formula	symmetry	case	theory	tensile surface stress averaged over directions [N/m]
MnTa2Se4	C2/m	(100) surface, ending in half a plane of Mn over Se	r²SCAN	0.2
K2Na2IrO4	P21/c	(001) surface, ending in half a plane of K over O, Na2O, KIrO, O, O, KIrO, Na2O, O and 2 K	r²SCAN	-0.2
Ta4NiP(101) slab	P4/mcc	terminated by 2 Ta, with NiP beneath	r²SCAN	3.2
Ni2NbSn(100) slab	Fm-3m	terminated by half a layer of Ni, with NbSn beneath	r²SCAN	0.4
Chevrel-phase Mo3Se4(11-20) slab	-	Se-terminated, with Se beneath	r²SCAN	0.1
FeTi2O2(PO4)2	P21/c	(100) surface, ending in half a plane of Fe over O	r2SCAN+U	0.9
paraelectric Sn2P2S6(011) slab	-	SnS-terminated, with 2 S beneath	r²SCAN	0.0
Cu2CdGeSe2S2(101) slab	C2	CuS-terminated, with CdGeSe2 beneath	r²SCAN	0.2
La3NbO7(101) slab	Cmcm	terminated by half a layer of O, with O and O beneath	r²SCAN	0.9
ScV2Ga4(100) slab	I4/mmm	terminated by 2 Ga, with ScV2 beneath	r²SCAN	2.4
Rb2PdH4(101) slab	P42/mnm	Rb-terminated, with 2 H beneath	r²SCAN	0.3
Sn5Te6(131) slab	C2/m	Sn5Te6-terminated, with Sn5Te6 beneath	r2SCAN+rVV10	0.4
CrCoPt2(111) slab	P4/mmm	CrCoPt2-terminated, with CrCoPt2 beneath	r²SCAN	2.1
V	Im-3m	(211) surface, ending in half a plane of V over V	r²SCAN	2.0
MgMo2Si2	P4/mbm	(001) surface, ending in half a plane of MgSi2 over 2 Mo	r²SCAN	1.9
NbS2F2	P-1	(10-2) surface, ending in half a plane of S over half a plane of S and F	r2SCAN+rVV10	0.0